| Formula | Case | Functional | Remark | Harmonic free energy of adsorption at 10 Pa (200 °C) [eV] | Harmonic free energy of adsorption at 10 Pa (300 °C) [eV] | Harmonic free energy of adsorption at 10 Pa (400 °C) [eV] |
|---|---|---|---|---|---|---|
| HN(CH3)2 adsorbed on the Ir (111) facet | - | rev-vdW-DF2 | this method missed its lab check on binding energies | -0.21 | 0.05 | 0.31 |
| Al(N(CH3)2)2Br adsorbed on Al-terminated Al3Ta(110) | - | r²SCAN+rVV10//rev-vdW-DF2 | the same calculation in rev-vdW-DF2 missed its lab check on binding energies | -1.75 | -1.43 | -1.11 |
| Al(CH3)Cl2 adsorbate on the aluminum-terminated (001) face of θ-CuAl2 | - | RPBE//rev-vdW-DF2 | the same calculation in rev-vdW-DF2 missed its lab check on binding energies | 0.37 | 0.63 | 0.89 |
| RhH(PF3)4 on Al/Rh-terminated RhAl(110) | - | rev-vdW-DF2 | this method missed its lab check on binding energies | 0.80 | 1.08 | 1.35 |
| AlCl on Al/Co-terminated CoAl(110) | - | rev-vdW-DF2 | this method missed its lab check on binding energies | -1.81 | -1.57 | -1.34 |
| Ru(CH3)Cp(CO)2 adsorbed on Ru(0001) | - | r²SCAN+rVV10//rev-vdW-DF2 | the same calculation in rev-vdW-DF2 missed its lab check on binding energies | -1.88 | -1.57 | -1.26 |
| MoO2Cl on (110)-oriented tetragonal MoSi2 with a mixed Mo/Si terminating layer | - | r²SCAN+rVV10//rev-vdW-DF2 | the same calculation in rev-vdW-DF2 missed its lab check on binding energies | -3.11 | -2.81 | -2.52 |
| adsorbed TiF4 on Si-terminated C54-TiSi2(111) | - | r²SCAN+rVV10//rev-vdW-DF2 | the same calculation in rev-vdW-DF2 missed its lab check on binding energies | 0.80 | 1.02 | 1.22 |
| SiBr2 adsorbed on the Mo (110) facet | - | optB88-vdW//rev-vdW-DF2 | the same calculation in rev-vdW-DF2 missed its lab check on binding energies; some starts fell apart, so it may be short-lived | -1.92 | -1.66 | -1.41 |
| SiCl2I2 adsorbed on the Si-terminated Mo3Si(110) surface | - | rev-vdW-DF2 | this method missed its lab check on binding energies | -0.79 | -0.51 | -0.25 |
| AlH2(N(CH3)2) surface species on W(110) | - | optB88-vdW//rev-vdW-DF2 | the same calculation in rev-vdW-DF2 missed its lab check on binding energies | -1.88 | -1.59 | -1.30 |
| CH3Cl on Al/Ni-terminated NiAl(110) | - | optB88-vdW//rev-vdW-DF2 | the same calculation in rev-vdW-DF2 missed its lab check on binding energies | 0.66 | 0.86 | 1.06 |
| Al(CH3CH(CH2)CH3)2Cp adsorbed on Al/Sc-terminated Al3Sc(111) | - | rev-vdW-DF2 | this method missed its lab check on binding energies | -0.08 | 0.23 | 0.54 |
| cyclo[CH(SiH3)CHCHCHCH] adsorbed on Sc/Si-terminated ScSi(010) (axes c < a < b) | - | r²SCAN+rVV10//rev-vdW-DF2 | the same calculation in rev-vdW-DF2 missed its lab check on binding energies; the program warned about an electronic state | -0.96 | -0.68 | -0.39 |
| AlCl3 adsorbed on the Cu (111) facet | - | optB88-vdW//rev-vdW-DF2 | the same calculation in rev-vdW-DF2 missed its lab check on binding energies | -0.15 | 0.08 | 0.31 |
| CH3CH2NHCH3 adsorbed on δ-Ni2Si(100) (b < a < c setting) with Ni termination | - | r²SCAN+rVV10//rev-vdW-DF2 | the same calculation in rev-vdW-DF2 missed its lab check on binding energies | -0.44 | -0.18 | 0.08 |
| SiH3Cl(ads) on PtSi(011) (b < a < c setting) with outermost Si layer | - | r²SCAN+rVV10//rev-vdW-DF2 | the same calculation in rev-vdW-DF2 missed its lab check on binding energies | 0.73 | 0.94 | 1.14 |
| CoCp2 adsorbed on Co/Si-terminated CoSi(100) | - | rev-vdW-DF2 | this method missed its lab check on binding energies | 0.02 | 0.30 | 0.59 |
| AlCl2I on Al/Ir-terminated IrAl(110) | - | RPBE//rev-vdW-DF2 | the same calculation in rev-vdW-DF2 missed its lab check on binding energies | -0.24 | 0.02 | 0.28 |
| SiBr4/HfSi(210) (Si termination, lattice parameters b < c < a) | - | optB88-vdW//rev-vdW-DF2 | the same calculation in rev-vdW-DF2 missed its lab check on binding energies | 0.26 | 0.51 | 0.75 |
| surface-bound AlH2(acac) on Ni(111) | acac: acetylacetonate | optB88-vdW//rev-vdW-DF2 | the same calculation in rev-vdW-DF2 missed its lab check on binding energies; a bond is so stretched that an adsorbate may be little more than its pieces; a pose with a barely broken bond is lower; some starts fell apart, so it may be short-lived | -0.67 | -0.37 | -0.08 |
| SiCl3F on Ni/Si-terminated NiSi(111) | - | optB88-vdW//rev-vdW-DF2 | the same calculation in rev-vdW-DF2 missed its lab check on binding energies | 0.71 | 0.95 | 1.18 |
| AlClF2 adsorbed on the Al-terminated Al3Ti(110) surface | - | RPBE//rev-vdW-DF2 | the same calculation in rev-vdW-DF2 missed its lab check on binding energies | -0.21 | 0.05 | 0.31 |
| RhF3 on Si-terminated MnP-type RhSi(011), axes b < a < c | - | r²SCAN+rVV10//rev-vdW-DF2 | the same calculation in rev-vdW-DF2 missed its lab check on binding energies | -4.07 | -3.78 | -3.51 |
| H2O2 adsorbed on the Rh (111) facet | - | r²SCAN+rVV10//rev-vdW-DF2 | the same calculation in rev-vdW-DF2 missed its lab check on binding energies; some starts fell apart, so it may be short-lived; the slab's lower magnetic state isn't used | 0.31 | 0.53 | 0.75 |
| SiBrI3 adsorbed on the Si-terminated NbSi2(10-12) surface | - | r²SCAN+rVV10//rev-vdW-DF2 | the same calculation in rev-vdW-DF2 missed its lab check on binding energies | 0.54 | 0.80 | 1.06 |
| CH3CCC(CH3)O adsorbed at the Ru/Si-terminated (110) face of CsCl-type RuSi | - | optB88-vdW//rev-vdW-DF2 | the same calculation in rev-vdW-DF2 missed its lab check on binding energies | -1.01 | -0.68 | -0.36 |
| N2H4 on Hf/N-terminated HfN(100) | - | RPBE//rev-vdW-DF2 | the same calculation in rev-vdW-DF2 missed its lab check on binding energies; the program warned about an electronic state | 0.68 | 0.94 | 1.19 |
| SiF3I adsorbed on Si-terminated CoSi2(111) | - | optB88-vdW//rev-vdW-DF2 | the same calculation in rev-vdW-DF2 missed its lab check on binding energies | 0.80 | 1.04 | 1.28 |
| AlH2(iPr-amd) adsorbed on Co(0001) | iPr-amd: N,N'-diisopropylacetamidinate | optB88-vdW//rev-vdW-DF2 | the same calculation in rev-vdW-DF2 missed its lab check on binding energies | -0.61 | -0.28 | 0.03 |
| RuF5 adsorbed on the Al-terminated RuAl(100) surface | - | rev-vdW-DF2 | this method missed its lab check on binding energies | -7.45 | -7.16 | -6.87 |